DFT results

DFT (PBEsol) predicts that Al at the Ni position in Na$_2$NiO$_2$ (No. 71) ((100) biaxial strain ε$_∥$ = -0.5% (ordered-cell indexing), 25% Al) has a net spin magnetization integrated over the cell of 1 μ_B and a max. atomic spin moment m$_s$ of 0.611 μ_B. DFT (PBEsol) predicts that C at the N position (next to 2 Al, 3 In and 1 Sc) in ScIn$_2$AlN$_4$ (No. 10) (site fraction 1/16) (remark: doubtful) has a net spin magnetization integrated over the cell of 0.285 μ_B and a max. atomic spin moment m$_s$ of 0.068 μ_B. DFT (r2SCAN) gives a neutral vacancy on the Zn sublattice (site 2 of 2) in Mg$_3$Zn$_4$O$_7$ (No. 44) (28 atoms per supercell) a net spin magnetization integrated over the cell of 2 μ_B and a max. atomic spin moment m$_s$ of 0.413 μ_B. hybrid DFT (HSE06) gives Se at the Cl position in PrTeCl (No. 129) (12.5% Se substitution) (remark: doubtful: the k-mesh, or the interpolation on it, may be too coarse) a net spin magnetization integrated over the cell of 16.25 μ_B. DFT (PBEsol) gives Ta at the Ti position (site 2 of 3) in Li$_2$Ti$_6$O$_{13}$ (No. 12) (site fraction 1/12) a net spin magnetization integrated over the cell of 1 μ_B and a max. atomic spin moment m$_s$ of 0.142 μ_B. mBJ gives Hf at the Mg position in NaCl-type MgSe (site fraction 1/16) (remark: doubtful: the moment doesn't fit the electron count, so bands are partly filled on this k-mesh) a net spin magnetization integrated over the cell of 1.775 μ_B and a max. atomic spin moment m$_s$ of 0.931 μ_B. OFR2 gives Sn at the Bi position in Ca$_2$ScBiO$_6$ (No. 14) (site fraction 1/4) a net spin magnetization integrated over the cell of 1.001 μ_B and a max. atomic spin moment m$_s$ of 0.129 μ_B. hybrid DFT (HSE06) gives N substituting for S (site 1 of 5) in HgZn6S5Se2 (Cm) (1 in 15) (remark: doubtful) a net spin magnetization integrated over the cell of 0.000 μ_B and a max. atomic spin moment m$_s$ of 0.130 μ_B.